DFT results

compound & symmetry & method & result \\
\hline
hafnium selenide Hf7Se & Fm-3m, #225 & r²SCAN & contribution of {100} to the surface area of the equilibrium crystal shape (ECS) 15.5 % \\
potassium bismuth scandium chloride K16Bi7ScCl40 & Cm, #8 & HSEsol & computed band gap 4.42 eV \\